Calculated properties

* Mn3Co4Ga (I4/mmm), (100) surface, 7.9 Å film: HSEsol (remark: doubtful: it includes the strain energy of another functional's geometry) surface energy per unit area 1.55 J/m^2
* MgNiSi (Pnma, orthorhombic), (010) surface plane, 4.0 Å thick layer: HSE06 (remark: doubtful: it includes the strain energy of another functional's geometry) surface energy per unit area 1.35 J/m^2
* CaTl2Br4 (C2/m), (100) surface, 12.2 Å film: PBEsol surface energy per unit area 0.08 J/m^2
* Y2IrGa3 (P6_3/mmc, hexagonal), (10-10) surface plane, 9.4 Å thick layer: r2SCAN surface energy per unit area 1.18 J/m^2
* Co2Pd2Ni (I4mm, tetragonal), (110) surface plane, 7.4 Å thick layer: HSEsol (remark: doubtful: it includes the strain energy of another functional's geometry) surface energy per unit area 1.58 J/m^2
* Ag2CdGeSe3Te (Cm, monoclinic), (010) surface plane, 12.6 Å thick layer: PBEsol surface energy per unit area 0.37 J/m^2
* Zr2MoAu (P4/mmm), (110) surface, 9.6 Å film: HSE06 (remark: doubtful: it includes the strain energy of another functional's geometry) surface energy per unit area 1.91 J/m^2
* BaPdGe2 (R-3m, rhombohedral), (11-20) surface plane, 8.6 Å thick layer: PBEsol surface energy per unit area 0.80 J/m^2
* Rh8Cu (I4/mmm), (110) surface, 16.9 Å film: HSE06 (remark: doubtful: it includes the strain energy of another functional's geometry) surface energy per unit area 2.46 J/m^2
* SrIn5 (P6/mmm), (10-10) surface, 9.0 Å film: LDA (remark: doubtful: it includes the strain energy of another functional's geometry) surface energy per unit area 0.72 J/m^2
* Y5Bi4S (I4/m), (001) surface, 12.3 Å film: r2SCAN+SOC (remark: doubtful: it includes the strain energy of another functional's geometry) surface energy per unit area 0.48 J/m^2
* Y2NiIn (P4/mmm, tetragonal), (110) surface plane, 9.6 Å thick layer: HSE06 (remark: doubtful: it includes the strain energy of another functional's geometry) surface energy per unit area 0.96 J/m^2
* La2PdO2 (I4/mmm, tetragonal), (100) surface plane, 7.9 Å thick layer: r2SCAN surface energy per unit area 0.75 J/m^2
* Zr4ZnInC2 (P-6m2, hexagonal), (11-20) surface plane, 6.6 Å thick layer: HSE06 (remark: doubtful: it includes the strain energy of another functional's geometry) surface energy per unit area 1.95 J/m^2
* CdSb2 (P-3m1), (0001) surface, 5.5 Å film: PBEsol surface energy per unit area 0.88 J/m^2
* TiIrCuAl (F-43m, cubic), (110) surface plane, 4.3 Å thick layer: PET-OMAD-S (machine-learned potential) surface energy per unit area 1.85 J/m^2
* HfMoN2 (Pnma, orthorhombic), (100) surface plane, 8.1 Å thick layer: PET-OMat-S (machine-learned potential) (remark: doubtful: the cell's symmetry or starting geometry may have kept it from a lower structure) surface energy per unit area 2.73 J/m^2
* Rh7Co2 (P-31m), (0001) surface, 12.8 Å film: PBEsol (remark: not the ground state) surface energy per unit area 2.16 J/m^2
* ZrCrB (P4/nmm, tetragonal), (001) surface plane, 13.4 Å thick layer: SCAN+rVV10 surface energy per unit area 2.00 J/m^2
* Sr2Ni3 (P-3m1, trigonal), (10-10) surface plane, 7.0 Å thick layer: r2SCAN surface energy per unit area 1.11 J/m^2
* HfTa2MoC3 (R3m, rhombohedral), (11-20) surface plane, 4.7 Å thick layer: r2SCAN+SOC (remark: doubtful: it includes the strain energy of another functional's geometry) surface energy per unit area 3.36 J/m^2
* CaCu4Zn4 (I4/m, tetragonal), (100) surface plane, 8.2 Å thick layer: PET-MAD-S 1.6 (machine-learned potential) (remark: doubtful: the cells may differ in a second way, such as a distortion that only some of them made, so their differences needn't come from the stated change) surface energy per unit area 0.85 J/m^2
* La2Fe3 (P-3m1, trigonal), (10-10) surface plane, 3.5 Å thick layer: HISS (remark: doubtful: it includes the strain energy of another functional's geometry) surface energy per unit area 0.99 J/m^2
* Y3CoTe (P21/m), (110) surface, 3.5 Å film: r2SCAN (remark: doubtful: it includes the strain energy of another functional's geometry) surface energy per unit area 1.00 J/m^2
* PbHfO3 (P2_1/m, monoclinic), (010) surface plane, 5.1 Å thick layer: HSE06 surface energy per unit area 0.88 J/m^2
* CsBH4 (F-43m), (001) surface, 7.2 Å film: HSE06 surface energy per unit area 0.08 J/m^2
* LaCN2F (Cmcm), (100) surface, 7.7 Å film: r2SCAN+SOC (remark: doubtful: it includes the strain energy of another functional's geometry) surface energy per unit area 0.71 J/m^2
* Ga2Al2PSb3 (Cm, monoclinic), (010) surface plane, 6.3 Å thick layer: HSE06 surface energy per unit area 0.63 J/m^2
* Ba2CaFeO6 (Fm-3m, cubic), (110) surface plane, 8.7 Å thick layer: PBEsol surface energy per unit area 1.12 J/m^2
* RbAgC2 (P4/mmm, tetragonal), (110) surface plane, 12.6 Å thick layer: PET-OMat-S (machine-learned potential) surface energy per unit area 0.09 J/m^2
* TaNbGe (Pnma, orthorhombic), (001) surface plane, 8.4 Å thick layer: rev-vdW-DF2 (remark: doubtful: it includes the strain energy of another functional's geometry) surface energy per unit area 2.39 J/m^2
* ordered Ta0.2Nb0.8Ru (P4/m, tetragonal), (101) surface plane, 11.2 Å thick layer: HSE06 (remark: doubtful: it includes the strain energy of another functional's geometry) surface energy per unit area 2.72 J/m^2